Simulation summary

Within rev-vdW-DF2, CH3C(O)CHCCH adsorbed on Mo(321) is found to have a shortest C-Mo distance (adsorbate C, surface Mo) of 2.19 Å, a shortest O-Mo distance (adsorbate O, surface Mo) of 2.12 Å, a longest intra-adsorbate C-C bond length of 1.49 Å and a d_C–O of the adsorbed species of 1.37 Å.
Within ωB97X-D3(BJ), gaseous NbO2⁻ (singlet, anion of: niobium dioxide) is found to have a ZPVE of 0.139 eV.
Within scalar-relativistic PBE0, the Kr–Os pair (neutral atoms, isolated) (lowest state found, E(AB) − E(A) − E(B)) (remark: not checked against measurements; lacks spin-orbit coupling, which matters here) is found to have a pair potential V(r) at r = 3 Å of 0.159 eV and a pair potential V(r) at r = 3.25 Å of 0.084 eV.
Within HSE06 on r2SCAN geometries, an O atom (bonded to 3 In and 1 Zn at 2.07 to 2.25 Å) in amorphous InGaZnO4 (cooled at 3 K/ps) (defect-free, quenched sample 3) (remark: such values missed their lab check; a learned potential made the glass) is found to have a C_Q (e²qQ/h) of ¹⁷O of -1.94 MHz.
the Si–Rb pair (neutral atoms, isolated) (lowest state identified, spin-unrestricted SCF) was studied in scalar-relativistic CCSD(T) (remark: unlike r2SCAN's), where its number of spin-up minus spin-down electrons with the atoms 0.45 Å apart equals 1, its number of spin-up minus spin-down electrons with the atoms 0.6 Å apart equals 1, its number of spin-up minus spin-down electrons with the atoms 1 Å apart equals 1 and its number of spin-up minus spin-down electrons with the atoms 2.2 Å apart equals 1.
the reaction cyclo[C(CH2CH3)CH2CH2CH2CH2]* → cyclo[C(CH2CH3)CH2CH2CH2CH]* + H* on Ni/Si-terminated NiSi(010) (axes b < a < c) was studied in r2SCAN+rVV10//rev-vdW-DF2 (remark: the same calculation in rev-vdW-DF2 missed its lab check), where its reaction barrier measured from the adsorbed reactant equals 1.11 eV.
Within r2SCAN+rVV10, Cp2Ru on a clean Rh(111) surface (coverage 1.01 per nm², reacted: split into RuC10H8 (on Rh) and 2 × H (on Rh), 2 C-H bonds opened) (remark: this method missed its lab check; other products may be lower) is found to have a reactive adsorption energy relative to the gas-phase molecule (negative = exothermic) of -2.64 eV.
Within ωB97M-V//ωB97X-D3(BJ), the gas-phase dissociative ionization e⁻ + IrCp(thf) → Ir(thf)⁺ (rearranged) + Cp + 2 e⁻ (thf: tetrahydrofuran) (remark: not checked against measurements; a ground state's spin is unsure) is found to have a minimum energy thermochemically required for the reaction at 0 K of 8.86 eV.
Within r2SCAN on r2SCAN+rVV10 geometries, a surface O atom (bonded to Si, and to Si of the adsorbate; 0.3 Å below the adsorbate-free surface's top heavy atom) beside the adsorbed product of the step O-Si(nPr)(OMe)2* + H → O-Si(OMe)2* + C3H8 (earlier: Si(nPr)(OMe)3 binds at O-H and loses OMe as MeOH) on α-cristobalite SiO2(101) with 4.9 single silanols per nm² (coverage 0.61 per nm²) (remark: the product may have lower forms) is found to have a Bader effective charge of oxygen in the ground state of -1.63 e and a Bader charge on O in the core-hole state, including the charge of the hole of -0.93 e.
an R-stacked bilayer of trigonal prismatic MoSe2 with the top-layer anions directly above the bottom-layer metal atoms (bottom-up stacking notation, uppercase anions) was studied in rev-vdW-DF2 (remark: not checked against measurements; sensitive to the choice of valence shells), where its interlayer distance between facing atomic planes equals 3.157 Å.
The Cl(O)-N(O) complex in alpha-aluminium oxide (R-3c) (charge +2, atom: N with 1 Cl at 1.80 Å and 4 Al at 1.98 to 2.23 Å, part of the defect) was studied in r2SCAN ΔSCF (remark: such values missed their lab check; less sure, as charge may have moved towards the hole), where its N 1s core-level shift with respect to N_O in the -1 charge state equals 5.35 eV and its N 1s XPS shift due to final-state effects (referenced to nitrogen substituting for oxygen in the -1 charge state) equals -0.74 eV.
the gas-phase ion-pair formation e⁻ + [MgBr2]2 → MgBr2⁺ + MgBr2⁻ + e⁻ was studied in PBE0-D3(BJ)//ωB97X-D3(BJ) (remark: not checked against measurements), where its minimum energy thermochemically required for the reaction at 0 K equals 10.64 eV.
Within ωB97X-D3(BJ), the reactant complex of the gas-phase ligand exchange WH2Cp2 + AlCl3 → WH2CpCl + AlCpCl2 (singlet) is found to have an entropy relative to the separated reactants at 298 K and 1 bar of -183.3 J/(mol K), a length of the extra tungsten-aluminum bond connecting the two reaction partners of 2.71 Å, a W-Al Mayer bond order (extra bond between the reactants) of 0.51, a length of the extra hydrogen-aluminum bond connecting the two reaction partners of 1.99 Å, a H-Al Mayer bond order (extra bond between the reactants) of 0.20 and a net charge of the first reactant fragment from Hirshfeld population analysis of 0.53 e.
Within RPBE//rev-vdW-DF2, the elementary step RuH(PF3)2* + * → RuH(PF3)* + PF3* on Ru(0001) (remark: a bond is so stretched that an adsorbate may be little more than its pieces; a ligand is bound by another atom than usual) is found to have a reaction barrier measured from the adsorbed reactant of 0.01 eV.
A Ga atom (with a share of the trapped electrons; neighbours O at 1.88, 1.89 and 1.96 Å; nearest metal Zn at 2.46 Å; 2.29 Å from the defect) at interstitial H (charge -1; as a hydroxyl; nearest metals Ga at 2.3 Å, Zn at 2.3 Å, Zn at 2.4 Å, Zn at 2.6 Å and Zn at 2.7 Å) in non-crystalline Ga-Zn oxide of metal composition Ga:Zn = 1:2 was studied in HSE06 ΔSCF on r2SCAN geometries (remark: not checked against measurements; a learned potential made the glass; metals trap two of the electrons, and in HSE06 such forms are almost never as stable as charge +1; includes a lasting rearrangement of the glass; without the cell's charged background, about 0.2 eV higher per unit of positive charge), where its Ga 2p XPS binding energy shift vs. the mean over Ga atoms in the defect-free film equals -0.65 eV.
defect complex of an oxygen vacancy and an added fluorine atom near the a-SiO2/a-InGaZnO4 heterointerface (model 2) (5.7 Å from interface 2 on the amorphous SiO2 side) was studied in HISS (remark: one site in one model; one charge is only metastable; the same calculation in HSE06 missed its lab check), where its +1/0 trap level above the valence band edge of amorphous InGaZnO4 equals 4.28 eV, its +1/-1 trap level above the valence band edge of amorphous InGaZnO4 equals 4.37 eV and its 0/-1 trap level above the valence band edge of amorphous InGaZnO4 equals 4.46 eV.
Within ωB97M-V//ωB97X-D3(BJ), cleavage of free SOBr⁺ into SBr and O with the charge retained on the O fragment (remark: not checked against measurements; unsure, as CCSD(T) disagrees) is found to have an energy of dissociation at 0 K of 9.05 eV.
perovskite SrTiO3:La,Al (1 La_Sr + 1 Al_Ti per 4 f.u.) (most stable configuration found, (001)-oriented film, 0% epitaxial strain, P1 symmetry, pseudocubic a ≤ b) was studied in DFT (LDA) (remark: not checked against measurements; for one orientation of the dopants; the cell is polar, so this may be a frozen ferroelectric's response; omits the quantum motion that keeps real SrTiO3 non-polar; includes local shifts around the defects), where its P_ionic from formal oxidation states equals 2.4 μC/cm².
Si2H6* dissociation to SiH3SiH2* + H* over the hexagonal MoSi2(10-11) surface with Si termination was studied in r2SCAN+rVV10//rev-vdW-DF2 (remark: not checked against measurements; a bond is so stretched that an adsorbate may be little more than its pieces), where its reaction energy E_rxn, non-interacting separate adsorbates equals -1.44 eV.
Within r2SCAN ΔSCF on r2SCAN+rVV10 geometries, a Cu atom (bonded to 2 O and 2 C) of gaseous (hexafluoroacetylacetonato)(vinyltrimethylsilane)copper (Cu(hfac)(vtms)) (molecule in vacuo) (remark: its lab check passed, but lacked some of these elements; its calibration, in a metal, may not carry over; less sure for a transition metal in a compound) is found to have a Cu 2p3/2 binding energy (referenced to the vacuum level, calibrated to one measured line) of 939.68 eV.
F(i) in tungsten silicide (I4/mmm) was studied in PBEsol + defect scattering theory (remark: not checked against measurements; only the initial slope, as a whole at.% may add far less; may not be converged with the cell's size), where its Tr(Δρ0)/(3c) (c → 0) equals 16.3 μΩ cm per at.%.
aqueous-phase Si–C scission by F⁻ in the Si(CH2SiH3)2(OH)-CH2SiH3 cluster model of SiC or SiCO (with 3 extra explicit water molecules and 1 M etchant, via an associative route) was studied in B3LYP-D4/C-PCM (remark: this method missed its lab check), where its free energy rise between the two structures that determine the ωB97M-V barrier (25 °C) equals 171.4 kJ/mol.
Within r2SCAN+rVV10, tetrakis(dimethylamido)hafnium adsorbed on a full inhibitor layer of hexafluoroacetylacetone (enol) (bound by Hhfac → C5HO2F6* + ½ H2; 2.0 per nm²), less one molecule per cell, on bare W(110) (1.48 nm² cell) (remark: not checked against measurements) is found to have a non-dissociative adsorption energy (negative if bound) of -1.44 eV.
Ru(i) in ruthenium monoaluminide (Pm-3m) was studied in r2SCAN + transition-state theory with r2SCAN vibrations (remark: this method missed its lab check on diffusion in compounds; the barrier is too low for transition-state theory; uses lower magnetic states in which it wasn't relaxed), where its log10 of the defect diffusion coefficient in cm²/s at 300 °C equals -3.9.
Within DFT-r2SCAN, tungsten diffusing interstitially in TiAlN2 (I4_1/amd) (alloy with an ordered atomic arrangement) is found to have a Bader atomic charge of tungsten in the transition-state configuration of -0.21 e, a magnetic moment of W at the transition state of 0.0 μ_B, a relaxation volume ΔV_rel at the transition state of 30.9 Å3, a closest W-N contact in the saddle-point configuration of 1.94 Å, a closest W-Al contact in the saddle-point configuration of 2.27 Å and a closest W-Ti contact in the saddle-point configuration of 2.40 Å.
Experimentally, ZrSi2 (Cmcm) has a work function of 3.8 eV (298 K). The (130) surface plane of zirconium disilicide (Cmcm) (outer planes as cut: Si/Zr/Si/Si at depths of 0.0/0.2/0.3/1.2 Å, axes: 3.7 × 14.8 × 3.7 Å) was studied in rev-vdW-DF2 (remark: not checked against measurements), where its work function Φ equals 4.40 eV.
Within DFT-HSE06, LaZn2 (Imma) (r²SCAN meta-GGA geometry, axes labelled b, c, a from longest to shortest) is found to have a resistivity–mean free path product for transport along a, constant-λ approximation of 14.7 ×10⁻¹⁶ Ω m², a product of bulk resistivity and electron mean free path for current along b, with constant mean free path of 13.1 ×10⁻¹⁶ Ω m², a ρλ along the c axis at constant λ of 16.3 ×10⁻¹⁶ Ω m² and a ρλ product (constant mean free path, from the direction-averaged conductivity) of 14.6 ×10⁻¹⁶ Ω m².
the cleavage of the Ge–Ge bond in the Ge cluster model GeH(GeH3)(OH)-GeH3 by aqueous HF2⁻ (1 M etchant, +3 explicit H2O, direct reaction, no adduct formed) was studied in ωB97M-V/SMD//B3LYP-D4 (remark: this method missed its lab check), where its electronic energy of the reactant complex relative to the isolated reactants equals -42.4 kJ/mol, its electronic energy of the first transition state relative to the separated reactants (Ge-F forms and Ge-Ge breaks) equals 55.6 kJ/mol, its ΔE_elec of the intermediate (bond ruptured, new substituent on the central atom) relative to infinitely separated reactants equals 57.0 kJ/mol, its second-step (2 H transfers) transition-state electronic energy relative to the reactants at infinite separation equals 76.3 kJ/mol and its electronic energy of the exit-channel complex relative to the separated-reactant asymptote equals -53.7 kJ/mol.
Within B3LYP-D4/C-PCM, the first transition state in the aqueous cleavage of the Si-H bond of Si(OSiH3)3-H (a cluster model of silicon's native oxide) by HF with H3O⁺ (3 further explicit waters, etchant at 1 mol/L, its parts already together, associative path; at this point: Si-F forms and 2 H transfers) is found to have a Si-H bond distance (bond to the leaving group) of 1.463 Å, an absolute value of the imaginary frequency of 174 cm^-1, a length of the partially formed Si-F bond of 2.064 Å and an attack angle relative to the bond to the leaving group of 80 degrees.
polar orthorhombic (Pca21) Hf0.5Zr0.5O2 with Gd on 6.25% of the cation sites and compensating vacancies on 1.56% of the O sites ((001) film at +1% biaxial strain, one quasi-random Hf15Zr15Gd2O63 cell, single domain, axis 1 the long one and 3 along the polarization as counted from fluorite) was studied in r2SCAN+rVV10 (remark: not checked against measurements), where its C44 equals 84 GPa, its C55 equals 75 GPa and its C66 equals 108 GPa.
NaCl-type MgO with 4 Ca substituted for Mg per 16 formula units (one special quasirandom structure, stress-free, space group P1, pseudo-cubic axes ordered a ≤ b ≤ c) was studied in DFT (LDA) (remark: not checked against measurements), where its a equals 4.310 Å, its unit-cell edge length b equals 4.311 Å, its lattice constant c equals 4.344 Å, its Vf.u. equals 20.18 Å3 and its max. cell-angle deviation from 90° equals 0.2 degrees.
An O atom (bonded to 1 In, 1 Ga and 1 Zn; 3.70 Å from the defect) at interstitial H (charge +1; as a hydroxyl; nearest metals Ga at 2.4 Å, Zn at 2.8 Å, In at 2.8 Å, In at 3.4 Å and In at 3.5 Å) in amorphous In-Ga-Zn oxide (In:Ga:Zn = 2:3:1) was studied in DFT-r2SCAN (remark: such values missed their lab check; a learned potential made the glass), where its C_Q (e²qQ/h) of ¹⁷O equals 6.74 MHz and its electric-field-gradient (EFG) asymmetry η equals 0.38.